DFT results

| compound | symmetry | system | lab value | method | remark | result |
|---|---|---|---|---|---|---|
| MgCu2-type ZrV₂ | - | -2.4% biaxial strain in the (001) plane | unstrained ZrV2 (Fd-3m): density 6.4 g/cm³ | r²SCAN | - | crystallographic density Dx 6.505 g/cm3; ⟨dNN⟩ 2.684 Å; minimum first-shell distance around Zr 2.989 Å; distance from Zr to its farthest first-shell neighbor 3.179 Å; out-of-plane strain normal to (001) 4.834 % |
| cubic FeO (iron(II) oxide) | Fm3̄m, No. 225 | +2.4% biaxial strain in the (111) plane, other dimensions held | - | r²SCAN | - | magnetic moment per atom 2.0 μB/atom |
| trigonal Ge₂Sc₂O₅ | P3̄m1, No. 164 | - | - | r²SCAN+rVV10 | doubtful | orientationally averaged effective hole mass (harmonic average) 1.042 mₑ |
| rhombohedral ordered Sn₀.₅Ge₀.₅S₀.₅Te₀.₅ | R3m, No. 160 | -3.6% biaxial strain in the (0001) plane | - | rev-vdW-DF2 | - | softest optical mode frequency at q = 0 (negative if unstable) 59.94 cm⁻¹ |